Formula	Symmetry	Case	Functional	Remark	Result
the reaction CH3CH2OH* → CH3CH2O* + H* on Ru(0001) precovered with 1.3 dmbd per nm²	-	1.59 nm² cell, dmbd: 2,3-dimethylbutadiene	optB88-vdW//rev-vdW-DF2	the same calculation in rev-vdW-DF2 missed its lab check on clean surfaces' barriers	E<sub>a</sub> from the adsorbed reactant 0.73 eV; reverse activation barrier from the separately adsorbed products 1.31 eV
unsupported (0001) nanosheet of 6 cation layers taken from the wurtzite polymorph of ZnO (P6_3mc)	-	2×2 cell, with 1 × (NH2⁻ added on the positive face and H⁺ added on the negative face) per 36 Å² cell	r2SCAN+rVV10	not checked against measurements; unsure, as the film's gap is nearly or fully closed in r2SCAN+rVV10; rough	ΔE(S→T) 2.0 eV
HfO<sub>2</sub> (polar orthorhombic, No. 29) doped with Mg and Nb on 3.12% and 6.25% of the cation sites respectively	-	stress-free, one quasi-random Hf29Nb2MgO64 cell, uniform polarization reversal with the polar and spacer layers swapping roles	HSE06 on r2SCAN+rVV10 geometries	another path to the same state is lower	calculated band gap (at the transition state) 5.03 eV
CH3CH2I adsorbed on Ir(111) precovered with 1.9 (Cp) per nm²	-	1.61 nm² cell	optB88-vdW//rev-vdW-DF2	the same calculation in rev-vdW-DF2 missed its lab check on clean surfaces; the layer has a lower arrangement that the search missed	surface binding energy of the adsorbate, E<sub>b</sub> (negative if bound) -0.99 eV
Si on Al's site near the interface of amorphous Al2O3 on amorphous SiO2	-	0.1 Å into the amorphous Al2O3 from interface 2, at a site bonded to 4 O	HSE06	one site in one model; includes a wider rearrangement of the stack; not converged with the cell's size; this method missed its lab check; includes rebonding	configuration coordinate displacement ΔQ for the +1/-1 transition 17.1 amu^½ Å
a-In-Zn-O (cation ratio In:Zn = 5:1)	-	O atom (bonded to 1 In and 3 Zn; 3.67 Å from the defect) at interstitial H (charge -1; as H on metal; nearest metals In at 1.9 Å, In at 2.0 Å, In at 2.9 Å, Zn at 3.1 Å and Zn at 3.4 Å)	r²SCAN	not checked against measurements; a learned potential made the glass; usually not the lowest form at this charge; without the cell's charged background, about 0.2 eV higher per unit of positive charge; with the core hole its sign may differ	O 1s binding energy shift in the initial-state approximation, relative to the O mean in the pristine film 0.05 eV; initial-state ΔBE(O 1s) vs. the same atom without the defect -0.04 eV
hydroxylated bixbyite In<sub>2</sub>O<sub>3</sub>(111), OH_br density = 3.4 nm⁻² (br = bridging)	-	reaction O-H* + Hf(NEtMe)4 → O-Hf(NEtMe)3* + HNEtMe (first ligand exchange), 1.78 nm² cell	rev-vdW-DF2//r2SCAN+rVV10	r2SCAN+rVV10 missed its lab check on barriers; a barrierless path may exist; the path ends above the lowest product, and the step's own rise may be far lower	overall energy barrier including desorption (largest rise from any state to a later one) 1.03 eV
4H-carborundum	P6<sub>3</sub>mc	complex formed by Ge replacing Si and F replacing C, 4H polytype, charge 0, spin 1/2, on the hexagonal site of Si and the quasi-cubic site of C, about C1 symmetry, nucleus: F with 1 Si at 1.65 Å, part of the defect, 2.27 Å from the atom with the most spin	PBEsol on HSE06 geometries	-	spin density integrated over the atom's Voronoi cell 0.017 electrons
Hf<sub>0.5</sub>Zr<sub>0.5</sub>O<sub>2</sub> (polar orthorhombic, No. 29) doped with Ca and Ta on 3.12% and 6.25% of the cation sites respectively	-	stress-free, one quasi-random Zr15Hf14Ta2CaO64 cell, uniform polarization reversal with the polar and spacer layers swapping roles	GGA-PBEsol	not checked against measurements; another path to the same state is lower	transition-state energy for polarization switching, relative to the initial polar state 92.2 meV per formula unit
monoclinic hafnium(IV) oxide	P2<sub>1</sub>/c	complex formed by interstitial H and Ta replacing Hf, net spin 1 μB at charge -1 and 2 μB at charge -2, in a metastable form at charge -1	DD-r2SCAN	the pair isn't bound at some charges	ε(-/2-) − E<sub>v</sub> 5.72 eV; E<sub>c</sub> − ε(-/2-) 0.86 eV
hydroxylated α-cristobalite SiO<sub>2</sub>(101) (single silanols, 4.9 OH/nm²)	-	band of the skeletal bend at CH bonded to two C and Hf (mixed with the bend of CH bonded to two C and Hf; skeletal bend at Hf bonded to 10 C, Cl and O; the higher in wavenumber of 2 such; 4 modes per cell) at the reacting site before the step O-Hf(C5H5)2Cl* + H2O → O-Hf(C5H5)2(OH)* + HCl (earlier: HfCp2Cl2 binds at O-H and loses Cl as HCl), 1.6 nm² cell	r2SCAN+rVV10	such values missed their lab check in r2SCAN+rVV10	intensity-weighted harmonic frequency ΣI_iω_i/ΣI_i 860 cm⁻¹
bare Ge(100)-p(2×2) surface with asymmetric dimers	-	one impact of a neutral 25 eV Ar atom, incident along the normal, aimed at a point 0.1 Å from the highest Ge atom, on a line that passes 0.10 Å from Ge at the top and 1.87 Å from Ge 1.6 Å below the top, slab at 0 K, at the moment of the greatest force on the projectile	r2SCAN+rVV10 on r2SCAN geometries	not checked against measurements; one trajectory, not a mean	potential energy U, with U = 0 for the slab at rest and the projectile infinitely far away 15.70 eV
gas-phase dissociation SnMe3(NHMe) → SnMe2(NHMe) + CH3	-	-	CCSD(T)//ωB97X-D3(BJ)	not checked against measurements	D_0 2.87 eV
reaction Ti(N(CH3)2)2Cl2* → Ti(CH3NCH2)(N(CH3)2)Cl2* + H* on Al-terminated Al3Ti(110) precovered with 17.1 H per nm²	-	1.4 nm² cell	harmonic transition-state theory on rev-vdW-DF2	this method missed its lab check on clean surfaces' barriers; the barrier may be far too high, as the path may not begin at the reactant's lowest pose; the layer rearranges into a higher form than its reference, and a lower one may exist; the search may have missed a lower arrangement of the layer; the barrier may be too low, as DFT didn't follow the whole path; may be too fast, as any rise to the separated fragments isn't counted	common logarithm of the reaction probability per surface collision from the gas phase at 300 °C, layer blocking not included -6.3
gaseous GeH3(OH)	-	name: hydroxygermane	G0W0@ωB97X-D3(BJ)//ωB97X-D3(BJ)	-	binding energy of occupied level 1 counted down from the HOMO, degenerate levels counted once 11.4 eV; binding energy of occupied level 2 counted down from the HOMO, degenerate levels counted once 12.2 eV; binding energy of occupied level 3 counted down from the HOMO, degenerate levels counted once 13.3 eV; binding energy of occupied level 4 counted down from the HOMO, degenerate levels counted once 13.4 eV; binding energy of occupied level 5 counted down from the HOMO, degenerate levels counted once 16.2 eV; binding energy of occupied level 6 counted down from the HOMO, degenerate levels counted once 19.3 eV
one Br atom on free-standing monolayer 1H-MoS2 with O in place of one S of the upper face	-	at the transition state for passing through	RPBE-D3(0) on r2SCAN+rVV10 geometries	bonds of the sheet break open; new bonds form within the sheet	total magnetic moment 1 Bohr magnetons
decomposition of SiBr<sub>2</sub>I<sub>2</sub>* into SiBrI<sub>2</sub>* and Br* over Si/Ti-terminated TiSi<sub>2</sub>(131) in the C54 phase (lattice constants ordered a < b < c)	-	-	harmonic transition-state theory on rev-vdW-DF2	this method missed its lab check on barriers; it probably has a faster way to split; an earlier saddle may be higher; a reactant or product has no intact minimum	log10(k<sub>rev</sub>/s⁻¹) at 300 °C, per site at unit coverages 0.5
thermal ALD of Cu on Cu(111) with an [Cu(Me-amd)]2 half-cycle then a HCOOH half-cycle	-	doses: 10 Pa for 2 s then 100 Pa for 10 s, with 5 s purges, Me-amd: N,N'-dimethylacetamidinate	a mean-field microkinetic model on r2SCAN+rVV10//rev-vdW-DF2 (worse than guessing on published processes)	this model missed its lab check; the precursor already loosens a ligand as it lands; the model has no sink for the precursor's carbon, so any that stays limits growth; unlimited, CVD-like growth from an endless supply of gas, with solid C favoured	net per-cycle Cu growth at 400 °C 240000 atoms/nm²
gas-phase reaction of Ir(C<sub>2</sub>H<sub>4</sub>)(acac) with CH<sub>3</sub>CH<sub>2</sub>I to give Ir(C<sub>2</sub>H<sub>4</sub>)(C<sub>2</sub>H<sub>5</sub>)(acac)I	-	acac: acetylacetonate	transition-state theory with Eckart tunneling on ωB97M-V//ωB97X-D3(BJ)	this method missed its lab check on rates; overstated, as the saddle lies below the reactants; may be far slower at low pressure; backside and radical paths weren't searched	log10 of the reaction efficiency k/k<sub>coll</sub> at 100 °C in the high-pressure limit -1.0; log10 of the reaction efficiency k/k<sub>coll</sub> at 200 °C in the high-pressure limit -2.1; log10 of the reaction efficiency k/k<sub>coll</sub> at 300 °C in the high-pressure limit -2.8; log10 of the reaction efficiency k/k<sub>coll</sub> at 400 °C in the high-pressure limit -3.3
glassy Ta<sub>2</sub>O<sub>5</sub>	-	reaction Ta-O + CH3OH → Ta-OCH3 + H-O of one molecule with one Ta-O bond, at one 1.97 Å bond picked for a low transition state and for a low product, with the attacked Ta bonded to 6 O, and the leaving O to 2 Ta at an angle of 171° to the bond, with the molecule beside it, before it reacts	r2SCAN+rVV10	a learned potential made the glass; other bonds change too	leaving-group distance d(Ta–O_lg) at the attacked Ta 2.00 angstrom; distance between the attacked Ta and the O of the molecule 2.40 angstrom; d(O_molecule–H_transferred) 1.00 angstrom; distance between the leaving O and the transferred H 2.26 angstrom
alpha-aluminum(III) oxide	R-3c	Si replacing Al, net spin 1 μB at charge 0 and 0 μB at charge -1, in a metastable form at charge 0	HISS	it has rearranged away from the named sites; one charge is never the lowest (negative U); this method missed its lab check	ε(0/-) − E<sub>v</sub> 6.48 eV; E<sub>c</sub> − ε(0/-) 2.96 eV
gaseous Os2(C5H4Me)2(CO)4 in the saturated vapor over solid Os2(C5H4Me)2(CO)4	-	molecular crystal, space group P21/c, 2 formula units per primitive cell, hypothetical packing copied from the Ru analogue	r2SCAN+rVV10//rev-vdW-DF2	the same calculation in rev-vdW-DF2 missed its lab check on differences between like compounds; melting and decomposition are ignored	vapour-phase mole fraction at the temperature where the vapour pressure reaches 1 Torr 1
glassy Na<sub>2</sub>Si<sub>2</sub>O<sub>5</sub>	-	one N2 molecule, at one cell's lowest site, centred 2.85 Å from the nearest atom of the undisturbed glass, closest contact N to Na 2.45 Å	r2SCAN on r2SCAN+rVV10 geometries	not checked against measurements; a learned potential made the glass	gas insertion energy E<sub>ins</sub> (w.r.t. the free gas, negative for binding) 0.09 eV
hexagonal gallium mononitride	-	complex formed by S replacing N and F replacing N, charge +1, atom: S with 4 Ga at 2.26 to 2.38 Å, part of the defect	r2SCAN ΔSCF	such values missed their lab check, which had only other elements	S 2p BE shift referenced to the sulfur-on-nitrogen defect with charge +1 -0.17 eV; initial-state term of ΔE<sub>B</sub>(S 2p) (reference: S on the N site, defect charge +1) -0.10 eV; final-state contribution to the S 2p core-level shift relative to S on the N site in charge state +1 -0.07 eV
single Hf adatom at a triangular-microfacet step edge (B step) on the (111) face of Pd	-	-	r2SCAN+rVV10	this method missed its lab check on barriers; the adatom is metastable, as it's lower once it enters or rearranges the surface; the slab's magnetism may be an artefact	terrace hopping barrier, upper terrace 0.075 eV; migration barrier along the step bottom, by hopping 0.501 eV; step-edge crossing barrier for a downward hop, referenced to the adatom at the upper edge 1.407 eV; additional step-edge barrier for hopping down, taken as descent saddle energy minus terrace saddle energy 1.332 eV; E<sub>ex</sub> for descent of the step (from the upper edge) 0.105 eV; additional step-edge barrier for exchange descent, taken as descent saddle energy minus terrace saddle energy 0.029 eV
clean (110) surface of NiAl	-	Pt atom (in a molecule with no bond to the surface; bonded to 8 C) of intact adsorbed Pt(MeCp)Me3, coverage 1.08 per nm²	r2SCAN ΔSCF on r2SCAN+rVV10 geometries	not checked against measurements; a charge-transfer final state, so the main line may lie higher; less sure for a transition metal in a compound	core-level Pt 4f7/2 binding-energy shift (relative to Pt bonded to 8 C in gaseous Pt(MeCp)Me3, after adding the adsorbate-free surface's work function) -0.65 eV; final-state (screening) part of the Pt 4f7/2 shift (relative to Pt bonded to 8 C in gaseous Pt(MeCp)Me3, after adding the adsorbate-free surface's work function) -1.35 eV
reaction Ru(dmbd)(CO)* → Ru(dmbd)* + CO* on Al/Ru-terminated RuAl(110)	-	dmbd: 2,3-dimethylbutadiene	harmonic transition-state theory on r2SCAN+rVV10//rev-vdW-DF2	the same calculation in rev-vdW-DF2 missed its lab check on barriers; the slab's lower magnetic state isn't used	log₁₀ of the forward rate constant k<sub>f</sub> (s⁻¹) at 200 °C 9.0; log₁₀ of the forward rate constant k<sub>f</sub> (s⁻¹) at 300 °C 9.9; log₁₀ of the forward rate constant k<sub>f</sub> (s⁻¹) at 400 °C 10.5; log10(k<sub>rev</sub>/s⁻¹) at 300 °C, per site at unit coverages 8.7
breaking by HF<sub>2</sub>⁻ in the presence of NH<sub>4</sub>⁺, in water, of the Si-Si bond of an edge SiH<sub>2</sub>-Si on a ten-atom silicon cage capped with H (a (100)-face cluster model of silicon)	-	3 further explicit waters, etchant at 1 mol/L, its parts already together, associative path	ωB97M-V/C-PCM//B3LYP-D4	this method missed its lab check; the change with temperature is unreliable; rough, as its top isn't a saddle; B3LYP-D4 and ωB97M-V disagree, so the saddle may be misplaced	base-10 logarithm of the per-bond Eyring rate in s⁻¹ at 80 °C and a pre-associated etchant concentration of 1 mol L⁻¹ -4.2
vanadium(III) nitride	P-6m2	vacancy-assisted Fe migration, on N's site, paired with a vacancy of N	PBEsol on r2SCAN geometries	not checked against measurements	impurity–vacancy binding energy (positive if attractive) 1.53 eV
YAG (yttrium aluminium garnet)	-	Fe replacing Al, on the 24d site with 4 O neighbours at a mean 1.77 Å	r²SCAN	-	no. of unpaired electrons for defect charge +3 2; no. of unpaired electrons for defect charge +2 3; no. of unpaired electrons for defect charge +1 4; no. of unpaired electrons for defect charge 0 5; no. of unpaired electrons for defect charge -1 4; no. of unpaired electrons for defect charge -2 3
amorphous multicomponent oxide with In, Ga and Zn cations in a mole ratio of 1:1:4	-	H on metal at an O vacancy holding two H (charge +2)	HSE06 on r2SCAN geometries	such values missed their lab check, which had only other elements; a learned potential made the glass; some sites aren't minima in HSE06	mean magnitude of the ²H quadrupolar coupling constant C_Q over 6 sites 0.052 MHz; lower end of the range of ²H C_Q magnitudes at 6 sites 0.041 MHz; ²H quadrupole coupling e²qQ/h (C_Q), largest magnitude among 6 sites 0.064 MHz; standard deviation (1σ) of the magnitude of the ²H quadrupolar coupling constant C_Q over 6 sites 0.010 MHz
monolayer MgCl<sub>2</sub> on monolayer PtS<sub>2</sub> (parallel, AbC AbC stacking)	-	sites lettered from the bottom, anions in capitals, strained to a common lattice	HSE06 on r2SCAN+rVV10 geometries	not checked against measurements	calculated band gap 2.61 eV